formula  space group  case  theory  remark  result
ordered PbS0.5Se0.5  Amm2  -  DFT-LDA  doubtful: it includes the strain energy of another functional's geometry  formation energy from the elements -0.56 eV per atom
Hg2ZnTe3  C2  +2% biaxial strain in the (001) plane  Stillinger-Weber (force field)  doubtful: it relaxed to a cell whose proportions differ from the given one's by over 8%  average in-plane stress (tensile positive) 0.313 GPa
Ir3Pb  Pm-3m  -  AM05  doubtful  Fermi velocity averaged over the Fermi surface 2.450 10⁵ m/s
TaRuIrCo  Pmmm  +0.8% uniaxial strain along [100]  PET-OMat-S (machine-learned potential)  -  total energy per atom referenced to zero strain 0.604 meV atom⁻¹; axial stress under uniaxial loading (tensile positive) 1.722 GPa
ordered FeGe0.25Si0.75  R3  +1% biaxial strain in the (0001) plane  GGA-PBEsol  -  total energy per atom referenced to zero strain 3.040 meV atom⁻¹; average in-plane stress (tensile positive) 4.449 GPa
Sn5Si3  P-43m  -  PET-OMAD-S (machine-learned potential)  -  bulk modulus 51 GPa
Fe7Pt8Pd  Cmmm  -  GGA-PBEsol  -  formation energy from the elements -0.19 eV per atom
Ba3Ti2SnO9  Cmmm  +2.4% uniaxial strain along [100], other dimensions held  optB88-vdW  -  calculated VBM–CBM gap 2.18 eV
MnFe3  R-3m  -0.5% biaxial strain in the (11-20) plane  GGA-PBEsol  -  N(E) within ~0.2 eV of E_F 1.149 states/eV per atom; Fermi velocity averaged over the Fermi surface 2.764 10⁵ m/s; spin polarisation of the electronic states near the Fermi level 48.38 %; largest local spin magnetic moment μ_spin 2.032 Bohr magnetons; total energy per atom referenced to zero strain 0.825 meV atom⁻¹; average in-plane stress (tensile positive) -2.388 GPa
Sc2LuAlO6  P-6m2  at 3 GPa  optB88-vdW  -  calculated VBM–CBM gap 3.45 eV
VNbC2  P-6m2  -3% biaxial strain in the (0001) plane, other dimensions held  PET-OMat-S (machine-learned potential)  -  total energy per atom referenced to zero strain 38.45 meV atom⁻¹; average in-plane stress (tensile positive) -21.92 GPa
GeSi2O6  C222  at 8 GPa  HSE06@PBE  -  calculated VBM–CBM gap 6.70 eV
ordered NbAs0.25P0.75  Cm  +3% biaxial strain in the (001) plane  DFT-LDA  -  total energy per atom referenced to zero strain 26.42 meV atom⁻¹; average in-plane stress (tensile positive) 8.825 GPa
SnSi2GeO8  P-4m2  -  SCAN  doubtful: it includes the strain energy of another functional's geometry  formation energy from the elements -2.24 eV per atom
Mo4Se4TeS3  Cm  +1% uniaxial strain along [100]  GFN1-xTB (tight binding)  doubtful  harmonic mean of the directional hole effective masses 1.668 m_0
Mn6IrFeN2  Fm-3m  -1.2% biaxial strain in the (001) plane  PET-OMat-S (machine-learned potential)  -  total energy per atom referenced to zero strain 2.885 meV atom⁻¹; average in-plane stress (tensile positive) -3.958 GPa